{"compound": "Rb₂Cd₂OSe₂", "space_group": "C2/m, no. 12", "method": "mBEEF", "formation enthalpy [eV atom⁻¹]": -1.1}